Calculations on 4H-SiC with DFT (PBEsol) yield a hole mass (harmonic mean over directions) of 0.613 m_e. In the lab, it shows a hole mass of 1 m_e (4H, density-of-states).
With GLLB-SC, we obtain for PtMgSr3O6 (R-3c, no. 167) a hole mass (harmonic mean over directions) of 2.013 m_e.